Q: What does HSEsol give for MgCrO3 (R-3)?
A: The magnetic moment is 0.40 μB/atom.

Task: estimate the hybrid DFT (HSE06) result for a neutral Ag-on-Zn antisite (AgZn) (site 3 of 3) in Ca2AgZn4Ge3 (P-4m2, No. 115) (supercell size: 30 atoms).
Answer: DOS near E_F (about ±0.4 eV) 0.227 states/eV per atom